According to r2SCAN, the (100) surface of PdNiGeSi (Pmn21) (7.0 Å film) has a DOS within ~0.2 eV of E_F of 0.366 states/eV per atom.

According to PBE, the (010) surface of Ni2GaAs (Pmc21) (17.4 Å film) (remark: doubtful) has a DOS within ~0.2 eV of E_F of 0.402 states/eV per atom.

At the PBE level, the V₂Mn(0001) surface (P3̄m1, #164) (13.0 Å thick) (remark: doubtful) shows a DOS within ~0.2 eV of E_F of 0.972 states/eV per atom.

At the PBE+D3(BJ) level, a sheet of 3R-Ta2CS2 (R-3m) (2 layers) shows a DOS within ~0.2 eV of E_F of 0.261 states/eV per atom.

At the r²SCAN+rVV10 level, the δ-TiH₂(110) surface (13.9 Å thick) shows a DOS within ~0.2 eV of E_F of 0.506 states/eV per atom.

At the r2SCAN level, the (110) surface of CsCl-type LiAg (Pm-3m) (6.7 Å film) (remark: doubtful) shows a DOS within ~0.2 eV of E_F of 0.283 states/eV per atom.

At the PBE level, ordered TiSi₀.₅Ge₀.₅ (C2/m, #12) shows a DOS within ~0.2 eV of E_F of 0.506 states/eV per atom and a mean Fermi velocity ⟨v_F⟩ of 3.548 10⁵ m/s.

According to PBE, HgIn2 (I4/mmm) has a DOS within ~0.2 eV of E_F of 0.409 states/eV per atom and a mean Fermi velocity ⟨v_F⟩ of 13.09 10⁵ m/s.

According to PBEsol, the W₆C₅(010) surface (C2/m, #12) (13.7 Å thick) has a DOS within ~0.2 eV of E_F of 0.450 states/eV per atom.

According to PBE, the (110) surface of PtPd (I41/amd) (8.4 Å film) has a DOS within ~0.2 eV of E_F of 2.139 states/eV per atom.

At the r2SCAN level, TaW (Cmmm) shows a DOS within ~0.2 eV of E_F of 0.751 states/eV per atom and a mean Fermi velocity ⟨v_F⟩ of 6.352 10⁵ m/s.

According to PBE, the ε-Au₃In(001) surface (10.2 Å thick) has a DOS within ~0.2 eV of E_F of 0.354 states/eV per atom.